compound  symmetry  method  result
LaAg2GaSn  P4/nmm  r2SCAN meta-GGA  ħω_p (intraband, unscreened) 4.68 eV; minimum Drude plasma frequency over polarization directions 4.03 eV; ħω of the lowest plasmon 11.46 eV; negative of the ratio of the real to the imaginary part of the permittivity at 633 nm 0.10; αs (opaque sample) 41 %; luminous transmittance T_lum for a 10 nm thin film 31 %
Sc3Ir2Ga3  P-62m  r2SCAN meta-GGA  4p-projected electron count per Ga site in the occupied bands 2.2; gallium 4p band centre (filled states only, Fermi level at zero) -2.89 eV
tetragonal Cu2GeInTe4  I-42m  r2SCAN+rVV10  DOS at the Fermi level (SOC included) 0.49 per eV per atom
orthorhombic Cd2Ga2Gd3MgPd  Amm2  r2SCAN meta-GGA  average volume per atom 22.4 Å3/atom
Ca2DyUO6  R3  r2SCAN+U  VB1–VB2 splitting in the spin channel of the VBM 1.36 eV; depth of the opposite-spin valence-band top below the VBM 1.27 eV
monoclinic Ca8PtSn2  C2/m  r2SCAN meta-GGA  average volume per atom 30.9 Å3/atom
As3P  Pmm2  r2SCAN meta-GGA  ε″ (interband, 3 eV) 20; ε″ (interband, 5 eV) 10
cubic O7Pd2Y2  Fd-3m  r2SCAN meta-GGA  G-modulus 102 GPa; E 261 GPa; Poisson ratio (ν) 0.28; density 6.40 g/cc; K 200 GPa; elastic anisotropy index Aᵁ 0.03
Na6Be8O11  P-1  r2SCAN shifted to the HSE06 gap  zero-frequency electronic refractive index 1.56; ε∞ 2.43; refractive index at 589 nm 1.57; static electronic birefringence 0.018; optical anisotropy Δn (589 nm) 0.019; V-number 58
alluaudite-type Fe2MnNa2O12P3  -  HSE06 hybrid DFT  computed lowest direct bandgap 1.10 eV
monoclinic Al2CFe2Y2  C2/m  r2SCAN meta-GGA  bulk modulus 91 GPa
RhPt2Zn  P4/mmm  r2SCAN meta-GGA  C11 304 GPa; C12 219 GPa; C13 189 GPa; C33 308 GPa; C44 101 GPa; C66 136 GPa